Calculated properties

At the HSE06 level, Cu3AgP8 in P1 shows a calculated lowest direct bandgap of 1.55 eV.
At the r2SCAN level, the La2IrTe (10-17) surface in R-3m shows a work function φ of 3.69 eV.
According to r2SCAN+rVV10, K3NaMg2Si2O8 in Pc has a V/N of 13.7 Å^3/atom.
According to r2SCAN, for one domain at 0 K, barium selenite in R3m has an absolute c-axis piezoelectric strain coefficient d33 of 111.9 pC/N.
At the r2SCAN level, Na4Li8Sn3Sb in I4/mmm shows an incompressibility of 28 GPa.
At the r2SCAN+rVV10 level, HoAuS2 in R-3m shows a V/N of 25.8 Å^3/atom.
At the r2SCAN level, the Hf2IrAl3 (013) surface in P2_1/m shows an E_surf of 1.90 J/m².
At the r2SCAN level, LiAgSb in F-43m shows a theoretical density of 6.05 g/cm³, a formation energy ΔEcp relative to the most competing phases of 38 meV atom⁻¹ and a N(EF) of 0.42 per eV per atom.
According to r2SCAN's bands fitted to HSE06's (with spin-orbit coupling), PbSnSe2 in P21/c (temperature: 600, bands: hse06, carriers: electrons, doping: 19) has a band-gap energy of the bands employed, from HSE06 with spin-orbit coupling (SOC) of 0.87 eV.
At the r2SCAN level, NbMo2Al in P4_2/mmc shows an E_form of -0.26 eV atom⁻¹.
According to r2SCAN, RbBaSnNbO6 in P6_3mc has an ε∞ (r2SCAN) of 4.10.
According to r2SCAN's bands fitted to HSE06's (with spin-orbit coupling), Mg3Cd5Se16 in R-3 (temperature: 600, bands: hse06, doping: 19) has a signed HSE06+SOC energy gap of the underlying bands (negative = overlap) of 1.83 eV.
At the r2SCAN level, NaLiBeF4 in Cmcm shows a net spin moment of 0.00 μ_B/atom.
According to r2SCAN+rVV10, ordered Ge0.5Si0.5As in P3m1 has a V/N of 23.5 Å^3/atom.
According to G0W0@r2SCAN, with spin-orbit coupling where it matters, at 300 K, ZrSnSi2Se6 in C2 has a m*_DOS (holes, G0W0) of 1.95 m0.
At the r2SCAN level, the Fe8Co7Cu (210) surface in Pm-3m shows an E_surf of 2.75 J/m².